Calculated properties

At the rev-vdW-DF2//r2SCAN+rVV10 level, CO on alpha-cristobalite SiO₂(101) bearing 4.9 surface Si-CH₃ groups per nm² (molecular adsorption, coverage 0.61 nm⁻²) (remark: not checked against measurements; at best metastable, as a reacted form is lower in r2SCAN+rVV10) shows an adsorption energy E_ads (negative = exothermic) of -0.11 eV.